First-principles data

Within DFT (r2SCAN), GeLa2Pd (P21/m) is found to have a compression modulus of 64 GPa.

Be3Cu2Ni4Si3 (I4/mmm) was studied in DFT (r2SCAN), where its compression modulus equals 194 GPa.

Within r2SCAN+rVV10, Cl36GdLiPb4Th6 (P3) is found to have a compression modulus of 20 GPa.

MnCo4Al5 (P4/m) was studied in DFT (r2SCAN), where its compression modulus equals 151 GPa.

GeS (Cmcm) was studied in r2SCAN+rVV10, where its compression modulus equals 29 GPa. Experimentally, GeS (alpha-SnS type, Pnma) has a bulk modulus of 40.7 GPa.

Pd19Tl5 (P4/mmm) was studied in DFT (r2SCAN), where its compression modulus equals 154 GPa.

Within r2SCAN+rVV10, BeAl2O4 (Fd-3m) is found to have a compression modulus of 229 GPa. In experiments on BeAl2O4 (olivine, Pnma), the bulk modulus is 242 GPa (single crystal, 300 K, isothermal, K' fixed at 4, natural sample, high-pressure X-ray diffraction).

Within r2SCAN+rVV10, Hf7N8 (R-3m) is found to have a compression modulus of 249 GPa.

Ca2O6SnTi (P21/c) was studied in DFT (r2SCAN), where its compression modulus equals 179 GPa.

Within DFT (PBEsol), Ag2RbSe2 (P4/mmm) is found to have a compression modulus of 31 GPa.

Within DFT (r2SCAN), AlN3Zr4 (P63/mmc) is found to have a compression modulus of 190 GPa.

Within DFT (r2SCAN), B2LaO10ScSi2 (Pc) is found to have a compression modulus of 144 GPa.

Ga5La3O14Si (P3) was studied in DFT (r2SCAN), where its compression modulus equals 96 GPa.

Within DFT (PBEsol), AuMnO2 (C2/m) is found to have a compression modulus of 134 GPa.

Ni12ScTi3 (Im-3m) was studied in DFT (r2SCAN), where its compression modulus equals 199 GPa.

Within r2SCAN+rVV10, GeTe16Zn15 (I-43m) is found to have a compression modulus of 50 GPa.

In14MgO24Tc (P1) was studied in DFT (r2SCAN), where its compression modulus equals 167 GPa.

Within DFT (PBEsol), Ba4SrGe3 (I4/mcm) is found to have a compression modulus of 27 GPa.

BeLi4O3 (P-1) was studied in DFT (r2SCAN), where its compression modulus equals 88 GPa.

O16Ru7Ti (Immm) was studied in DFT (r2SCAN), where its compression modulus equals 262 GPa.

benitoite-type BaO9Si4 was studied in DFT (r2SCAN), where its compression modulus equals 147 GPa.

CsNb8Si2Te8 (P4/m) was studied in r2SCAN+rVV10, where its compression modulus equals 33 GPa.

Within r2SCAN+rVV10, CuRb2Se2TaTe2 (C2/c) is found to have a compression modulus of 19 GPa.

Within r2SCAN+U, Bi2NiO6 (P42/mnm) is found to have a compression modulus of 154 GPa.

Within DFT (r2SCAN), Lu2HfN3 (P-3m1) is found to have a compression modulus of 219 GPa.

Co2PSi3 (Pn-3m) was studied in DFT (r2SCAN), where its compression modulus equals 175 GPa.

Within r2SCAN+U, TiVO4 (I-4) is found to have a compression modulus of 197 GPa.

zinc-blende CRu was studied in DFT (r2SCAN), where its compression modulus equals 276 GPa.

Al2MoSi2Ti (C2) was studied in DFT (r2SCAN), where its compression modulus equals 158 GPa.

Within DFT (LDA), Be7Pd16Ti6 (Fm-3m) is found to have a compression modulus of 196 GPa.

Within r2SCAN+rVV10, Ac2IrMg (Fm-3m) is found to have a compression modulus of 60 GPa.

Within r2SCAN+U, double perovskite LaMgNaO6W (P21) is found to have a compression modulus of 136 GPa.